Computed values

Calculations on layered hexagonal (held flat) AlN with Mg on 6.25% of the cation sites and compensating vacancies on 2.08% of the N sites (stress-free, one quasi-random Al45Mg3N47 cell) with r2SCAN meta-GGA (remark: not checked against measurements) yield a relative energy (wurtzite phase = 0) of 163.7 meV per formula unit.